Calculated properties

[PW91] MnFeAl2Sn2 (P-4m2), -3.6% biaxial strain in the (001) plane: density of electronic states g(E) within roughly 0.2 eV on either side of the Fermi level = 0.601 states/eV per atom, spin polarization P close to the Fermi level = -43.69 %, maximum local spin moment = 2.071 μ_B